surface reaction Si2H6(a) → 2 SiH3(a) on Si-terminated Mo3Si (110) precovered with 7.4 Br per square nanometre, 1.35 nm² cell by rev-vdW-DF2 (remark: the saddle has no imaginary mode on a rigid slab; the layer rearranges into a higher form than its reference, and a lower one may exist; the saddle is mainly another motion than the bond's breaking) => silicon–silicon distance in the transition structure (bond being broken) 3.42 Å, Bader charge on the adsorbate in the transition state (net) -0.18 e, change in forward activation energy on including zero-point energy 0.02 eV